Simulation summary

orthorhombic Ga₃P₂As [Imm2] was studied in GGA-PBE, where its lattice parameter a equals 3.948 Å, its unit cell dimension b equals 11.84 Å, its unit-cell edge length c equals 5.582 Å, its crystal density equals 4.403 g/cm³, its mean NN distance equals 2.398 Å and its minimum atomic pair distance r_min equals 2.385 Å. rhombohedral Al₃GaBAs₅ [R3m] was studied in GFN1-xTB (tight binding) (remark: doubtful: the cell and its end members may not have kept one structure), where its ΔE_mix vs. R3m Ga₄BAs₅ and R3m Al₄BAs₅ equals -16.22 meV per atom.